{"formula": "β-ZrF4(-111)", "case": "ligand transfer F* + HCl → Cl* + HF, which hands Cl to a top Zr atom (originally bonded to 6 F), 1.80 nm² cell", "xc": "r2SCAN+rVV10", "remark": "this method missed its lab check on barriers", "activation energy from the adsorbed state [eV]": 0.53, "E_TS − E_separated reactants [eV]": 0.12, "reverse activation energy from the adsorbed products [eV]": 0.10, "overall activation barrier including product desorption (maximum energy increase from any state to a subsequent one) [eV]": 0.68}
{"formula": "amorphous HfO2 with 6.7 OH per nm²", "case": "reaction O-H* + InMe3 → O-InMe2* + CH4 (InMe3 = trimethylindium), 1.19 nm² cell", "xc": "r2SCAN+rVV10", "remark": "this method missed its lab check on barriers; one patch of a glass that a learned potential made", "activation barrier from the adsorbed state [eV]": 0.43, "energy of the transition state with respect to the separated reactants [eV]": -0.82}
{"formula": "bare In0.5Ga0.5As(110)", "case": "etch step *InCl2 + Cl2(g) → *InCl2-Cl + Cl (on 1 As and 1 In) (Cl2 splitting its Cl-Cl bond; once the site has reacted with 2 Cl2), 1.46 nm² cell", "xc": "RPBE//r2SCAN+rVV10", "remark": "not checked against measurements; a barrierless path may exist; a lower path may exist; a surface atom is also pulled from its site; the alloy is an ordered stand-in; the saddle may be that of another motion", "energy barrier referenced to an intermediate [eV]": 0.34, "E_TS − E_separated reactants [eV]": 0.25, "overall activation energy, taken as the largest climb from any state to a later one [eV]": 0.34}
{"formula": "silicon (100)-(2×1) with a single fluorine on each dimer atom", "case": "etch step (*Si)2(*SiF)Si• + SF6(g) → (*Si)2(*SiF)SiF + SF5(g) (the dangling bond taking F from SF6), simulation cell with a 1.18 nm² cross-section parallel to the surface", "xc": "HSE06-D3(BJ)//r2SCAN+rVV10 with a ωB97M-V cluster correction", "remark": "r2SCAN+rVV10 missed its lab check on barriers; semilocal DFT tends to lower or remove radicals' barriers", "activation energy from the adsorbed state [eV]": 0.82, "E_TS − E_separated reactants [eV]": 0.60, "overall activation barrier including product desorption (maximum energy increase from any state to a subsequent one) [eV]": 0.82}
{"formula": "bare W(110) slab", "case": "reaction Si(nBu)(OH)3 → Si(nBu)(OH)2* + OH* (Si(nBu)(OH)3 = butyltrihydroxysilane), cell footprint 1.13 nm²", "xc": "optB88-vdW//r2SCAN+rVV10", "remark": "r2SCAN+rVV10 missed its lab check on barriers; the adsorbed molecule has a nearly broken bond", "activation barrier from the adsorbed state [eV]": 0.17}
{"formula": "a-MoO3 with 4.1 OH/nm² (Mo native oxide model)", "case": "reaction O-H* + HfCp2Me2 → O-Hf(C5H5)2Me* + CH4 (HfCp2Me2 = bis(cyclopentadienyl)dimethylhafnium), cell footprint 1.46 nm²", "xc": "optB88-vdW//r2SCAN+rVV10", "remark": "r2SCAN+rVV10 missed its lab check on barriers; from a constrained structure, not a true saddle; one patch of a glass that a learned potential made", "activation barrier from the adsorbed state [eV]": 0.63, "energy of the transition state with respect to the separated reactants [eV]": -0.39}
{"formula": "clean Si(001)-(2×1) with one Sb atom in the nearest equivalent top-layer site not bonded to the reaction site", "case": "reaction PH3(g) → PH2* + H* (dissociative adsorption) at the two atoms of one dimer (bare Si and bare Si), cell cross-section 2.36 nm² parallel to the surface", "xc": "rev-vdW-DF2//r2SCAN+rVV10", "remark": "r2SCAN+rVV10 missed its lab check on barriers; the adsorbed state is at another site", "activation energy from the adsorbed state [eV]": 0.71}
{"formula": "non-crystalline SiO2 with 4.1 surface OH per nm²", "case": "reaction O-H* + O-Si(OEt)3* → (O)2Si(OEt)2* + EtOH (later ligand exchange; following O-H* + Si(OEt)4 → O-Si(OEt)3* + EtOH; the grafted Si is bonded to one O of the surface), cell cross-section 1.45 nm² parallel to the surface", "xc": "RPBE//r2SCAN+rVV10", "remark": "r2SCAN+rVV10 missed its lab check on barriers; one patch of a glass that a learned potential made", "activation barrier [eV]": 1.57, "reverse activation energy from the adsorbed products [eV]": 0.79}
{"formula": "clean Ge(001)-(2×1)", "case": "reaction Si2H6(g) → Si2H5* + H* (dissociative adsorption; Si2H5 goes to the Ge atom and H to the Si atom) at the two atoms of one dimer (bare Ge and bare Si), cell cross-section 2.56 nm² parallel to the surface", "xc": "r2SCAN+rVV10", "remark": "this method missed its lab check on barriers", "activation energy from the adsorbed state [eV]": 0.30, "E_TS − E(separated reactants) [eV]": -0.30, "ΔE‡_rev [eV]": 1.83, "overall reaction barrier, maximum energy rise from any state to a subsequent state [eV]": 0.30}
{"formula": "β-Si3N4(0001) surface with 6.0 NH2/nm² and 6.0 NH/nm²", "case": "reaction N-H* + MgCp2 → N-Mg(C5H5)* + CpH (first ligand exchange), cell cross-section 1.50 nm² parallel to the surface", "xc": "r2SCAN+rVV10", "remark": "this method missed its lab check on barriers; a higher saddle may lie on the way", "activation energy from the adsorbed state [eV]": 1.36, "E_TS − E(separated reactants) [eV]": 0.63, "reverse activation energy from the adsorbed products [eV]": 0.21}
{"formula": "bare InP(001)(2×4) mixed-dimer surface", "case": "reaction Al(CH3)3(g) → Al(CH3)2* + CH3* (dissociative adsorption; Al(CH3)2 goes to the P atom and CH3 to the In atom) at the two atoms of one dimer (bare In and bare P), cell cross-section 2.77 nm² parallel to the surface", "xc": "RPBE//r2SCAN+rVV10", "remark": "r2SCAN+rVV10 missed its lab check on barriers", "activation energy from the adsorbed state [eV]": 0.00, "E_TS − E(separated reactants) [eV]": -0.35, "ΔE‡_rev [eV]": 0.06}
{"formula": "hydroxyl-covered (0001) face of hexagonal La2O3 with an areal density of 10.0 OH nm⁻²", "case": "reaction O-H* + Ta(NtBu)(NEt2)3 → O-Ta(NtBu)(NEt2)2* + HNEt2 (first ligand exchange), cell cross-section 1.20 nm² parallel to the surface", "xc": "ωB97M-V//r2SCAN+rVV10", "remark": "r2SCAN+rVV10 missed its lab check on barriers; crowded by its periodic images", "activation energy from the adsorbed state [eV]": 0.47, "E_TS − E(separated reactants) [eV]": -1.22, "reverse activation energy from the adsorbed products [eV]": 0.20}
{"formula": "F-covered TiN(111) with all sites of the next N plane occupied by F", "case": "reaction Mo(CO)6 → Mo(CO)5* + CO, cell footprint 0.93 nm²", "xc": "RPBE//r2SCAN+rVV10", "remark": "r2SCAN+rVV10 missed its lab check on barriers; the saddle may be that of another motion", "activation barrier from the adsorbed state [eV]": 1.72, "energy of the transition state with respect to the separated reactants [eV]": 1.98}
{"formula": "monoclinic ZrO2(-111) with a bridging hydroxyl coverage of 4.5 OH/nm²", "case": "reaction O-H* + SiCl4 → O-SiCl3* + HCl (first ligand exchange), cell cross-section 1.33 nm² parallel to the surface", "xc": "ωB97M-V//r2SCAN+rVV10", "remark": "r2SCAN+rVV10 missed its lab check on barriers; the products lie above the transition state; the saddle covers only part of the step", "activation energy from the adsorbed state [eV]": 0.70, "E_TS − E(separated reactants) [eV]": -1.33, "effective energy barrier including the desorption step (largest climb from any state to any later state) [eV]": 0.78}
{"formula": "vitreous GeO2", "case": "reaction Ge-O + H2O → Ge-OH + H-O of one molecule with one Ge-O bond, one representative site, d(Ge–O) = 1.75 Å, ∠Ge–O–Ge = 132°, attacked Ge bound to 4 O, leaving O to 2 Ge", "xc": "r2SCAN+rVV10", "remark": "barely checked against measurements; a learned potential made the glass; other bonds change too; probably about 0.2 eV too low, to judge by coupled cluster on molecules; the attacked bond doesn't fully break", "activation energy relative to the molecule's lowest-energy state next to the bond [eV]": 1.30}
{"formula": "stepped 4H-SiC(000-1) surface with bilayer steps, H-terminated except at the reaction site", "case": "reaction SiH2(g) + CH3* → CH2(SiH3)* (insertion in a surface bond) at a surface Si atom at a step's edge, H bonded to a neighbouring Si, A = 2.62 nm² per cell", "xc": "rev-vdW-DF2//r2SCAN+rVV10", "remark": "not checked against measurements", "activation energy from the adsorbed state [eV]": 0.90, "ΔE‡_rev [eV]": 2.78}
{"formula": "bare (0001) surface of α-Al2O3", "case": "reaction HfCl4 → HfCl3* + Cl* (dissociative adsorption), cell cross-section 1.37 nm² parallel to the surface", "xc": "HSE06-D3(BJ)//r2SCAN+rVV10", "remark": "r2SCAN+rVV10 missed its lab check on barriers", "activation energy from the adsorbed state [eV]": 0.34, "E_TS − E(separated reactants) [eV]": -4.28, "ΔE‡_rev [eV]": 0.07}
{"formula": "bare Mo(110)", "case": "etch step NF3(g) → F (on 3 Mo) + NF2 (on 1 Mo) (NF3 breaking its N-F bond), 1.12 nm² cell", "xc": "RPBE//r2SCAN+rVV10", "remark": "not checked against measurements", "activation energy from the adsorbed state [eV]": -0.01, "E_TS − E_separated reactants [eV]": 0.18, "activation barrier in the reverse direction [eV]": 3.53, "overall activation energy, taken as the largest climb from any state to a later one [eV]": 0.19}
{"formula": "non-crystalline InGaZnO4 with 6.9 surface OH per nm²", "case": "reaction O-H* + O-SiHCl2* → (O)2SiHCl* + HCl (later ligand exchange; following O-H* + SiHCl3 → O-SiHCl2* + HCl; the grafted Si is bonded to one O of the surface), cell cross-section 1.16 nm² parallel to the surface", "xc": "HSE06-D3(BJ)//r2SCAN+rVV10", "remark": "r2SCAN+rVV10 missed its lab check on barriers; may be largely strain; one patch of a glass that a learned potential made; the saddle covers only part of the step", "activation barrier [eV]": 0.62, "reverse activation energy from the adsorbed products [eV]": 0.85}
{"formula": "amorphous CaMgSi2O6", "case": "reaction Si-O + H2O → Si-OH + H-O of one molecule with one Si-O bond, at one 1.62 Å bond picked as typical, with the attacked Si bonded to 4 O, and the leaving O to 1 Si and 2 Ca at angles of 94° and 108° to the bond", "xc": "r2SCAN on r2SCAN+rVV10 geometries", "remark": "barely checked against measurements; a learned potential made the glass; other bonds change too; probably about 0.2 eV too low, to judge by coupled cluster on molecules; the search is unsure in glasses with a metal; the highest of 2 saddles; includes the molecule's move from another atom, where it may react more easily; a higher saddle may lie on the way", "activation energy relative to the molecule's lowest-energy state next to the bond [eV]": 1.13}
{"formula": "clean Ge(100) p(2×2) with asymmetric dimers", "case": "etch step (*Ge)2(*GeF)GeF → (*Ge)2GeF2 + *Ge (F moving from its neighbour; once the site has reacted with 1 F2), simulation cell with a 1.28 nm² cross-section parallel to the surface", "xc": "RPBE//r2SCAN+rVV10", "remark": "r2SCAN+rVV10 missed its lab check on barriers", "activation barrier [eV]": 1.34, "activation barrier in the reverse direction [eV]": 0.19}
{"formula": "amorphous Si2N2O surface model with NH2, OH and NH groups at respective areal densities of 1.7, 3.4 and 3.4 nm⁻²", "case": "reaction O-H* + MoOCl4 → O-MoCl4(OH)*, cell footprint 1.18 nm²", "xc": "r2SCAN+rVV10", "remark": "this method missed its lab check on barriers; a higher saddle may lie on the way; its edge-sharing tetrahedra may be unusually reactive; one patch of a glass that a learned potential made; the slab has a lower form", "activation barrier from the adsorbed state [eV]": 0.73, "energy of the transition state with respect to the separated reactants [eV]": -0.40}
{"formula": "a-Si:H (10% H, H12Si108 cell)", "case": "reaction Si-Si + H2O → Si-OH + H-Si of one molecule with one Si-Si bond, average of 3 typical bonds", "xc": "rev-vdW-DF2 on r2SCAN+rVV10 geometries", "remark": "barely checked against measurements; a learned potential made the glass; probably about 0.2 eV too low, to judge by coupled cluster on molecules; many such bonds gave no path; at some sites a higher saddle may lie on the way", "activation energy relative to the molecule's lowest-energy state next to the bond [eV]": 0.94}
{"formula": "pristine NiAl(110) surface", "case": "etch step CH3F(g) → CH3 (on 1 Al and 2 Ni) + F (on 1 Al) (CH3F breaking its C-F bond), simulation cell with a 0.92 nm² cross-section parallel to the surface", "xc": "r2SCAN+rVV10", "remark": "not checked against measurements", "activation energy from the adsorbed state [eV]": 0.77, "E_TS − E_separated reactants [eV]": 0.46, "activation barrier in the reverse direction [eV]": 2.19, "overall activation energy, taken as the largest climb from any state to a later one [eV]": 0.77}